Computed values

Calculations on monoclinic Rb2K3Cl5 [C2/m] with PBE yield a computed min. direct gap of 5.303 eV.